DFT results

## Ba2Mg2BiSbH2 (space group P4mm, no. 99), 1/1 SL
PBEsol results
hole mass (harmonic mean over directions): 0.287 m_e

## AgAlGaS3Br (space group Pm, no. 6), 2/2 SL
r2SCAN results
hole mass (harmonic mean over directions): 0.937 m_e